Calculated properties

Calculations on cleavage through a sheet of interstitial C in the (100) plane of TiN (space group Fm-3m) (2.79 C per nm² or 1 per 4 primitive cells of the plane, neutral cell, cut between atomic planes 2.12 Å apart, with Ti and N outermost on both sides) with r2SCAN meta-GGA (remark: not checked against measurements) yield a change in the rigid work of separation per C atom (from the pure crystal's) of -1.85 eV, a peak traction (in rigid separation) of 25.0 GPa and a relative change in the peak traction (from the pure crystal's) of -22.1 %.
Calculations on cleavage along a (111) plane decorated with C interstitials in iridium (space group Fm-3m, no. 225) (C coverage 3.91 atoms nm⁻² or 1 per 4 primitive 1×1 cells, no net cell charge, cleavage through a 2.22 Å interlayer gap) with r2SCAN+rVV10 on r2SCAN geometries (remark: not checked against measurements) yield a change in the rigid work of separation per C atom (from the pure crystal's) of -1.76 eV, a peak traction (in rigid separation, estimated at r2SCAN's peak opening) of 38.4 GPa and a relative change in the peak traction (from the pure crystal's, estimated at r2SCAN's peak opening) of -14.9 %.